Zn6S3Se2Te (space group P3m1, no. 156); r²SCAN; electron effective mass 0.16 electron masses
Ca2PtH4 (space group I4/mmm, no. 139); GGA-PBEsol (remark: doubtful: the gap is so narrow that the bands may be inverted); electron effective mass 0.14 electron masses
NaCsSeO4 (space group I-4); r²SCAN; electron effective mass 0.61 electron masses
Al4PBiSb2 (space group R3m); r²SCAN (remark: doubtful: the gap is so narrow that the bands may be inverted); electron effective mass 0.11 electron masses